Within r2SCAN, an O atom (bonded to 2 Ga and 1 Zn; 3.78 Å from the defect) at interstitial H (charge -1; as H on metal; nearest metals Zn at 1.6 Å, In at 2.1 Å, Zn at 2.5 Å, Ga at 2.5 Å and Zn at 3.2 Å) in amorphous In-Ga-Zn oxide (In:Ga:Zn = 2:1:2) (remark: not checked against measurements; a learned potential made the glass; usually not the lowest form at this charge; includes a lasting rearrangement of the glass; without the cell's charged background, about 0.2 eV higher per unit of positive charge; with the core hole its sign may differ) is found to have an O 1s binding energy shift in the initial-state approximation, relative to the O mean in the pristine film of 0.18 eV and a ΔE_B(O 1s, initial state) with respect to the same site in the defect-free cell of -0.25 eV.
Within r2SCAN+rVV10, an O dangling bond backed by a single Hf near the interface of amorphous HfO₂ deposited on monolayer WS₂ (at a depth of 2.0 Å in amorphous HfO₂ from interface 1) (remark: one site in one model; shallow levels aren't counted) is found to have a charge state of lowest formation energy for E_F at the WS₂ monolayer VBM of 0.00 e and an energetically favored charge state for a Fermi energy at the bottom of the conduction band of single-layer WS₂ of -1 e.
Within PBE0-D3(BJ) on r2SCAN+rVV10 geometries, the reaction Si-N + H2O → Si-OH + H-N of one molecule with one Si-N bond in a-Si₂N₂O (for one typical Si–N bond of length 1.75 Å, Si bound to 1 O and 3 N, departing N bound to 3 Si, Si–N–Si angles of 87° and 134° to this bond) (remark: barely checked against measurements; a learned potential made the glass; probably about 0.2 eV too low, to judge by coupled cluster on molecules; the attacked bond doesn't fully break) is found to have a barrier height ΔE‡ relative to the infinitely separated molecule and glass of 2.55 eV.
A Zn atom (bonded to 3 O; 2.57 Å from the defect) at an O vacancy (charge 0; the missing O was bonded to 2 In and 2 Zn; nearest metals In at 2.1 Å, In at 2.1 Å, Zn at 2.5 Å, Zn at 2.6 Å and Ga at 3.7 Å) in InGaZnO₄ (amorphous, low density, 5.24 g/cm³) was studied in r2SCAN (remark: not checked against measurements; a learned potential made the glass; includes a lasting rearrangement of the glass; with the core hole its sign may differ), where its Zn 1s binding energy shift in the initial-state approximation, relative to the Zn mean in the pristine film equals 0.67 eV and its ΔE_B(Zn 1s, initial state) with respect to the same site in the defect-free cell equals -0.13 eV.